DFT results

| formula | space group | case | functional | remark | average DOS within approximately ±0.4 eV of the Fermi level [states/eV per atom] |
|---|---|---|---|---|---|
| HgSiN2 | R3m | Ga-on-Si substitution (GaSi), site fraction 1/7 | DFT-PBEsol | doubtful: the average over energy may be far from the value at the Fermi level itself, and can even change the other way | 0.192 |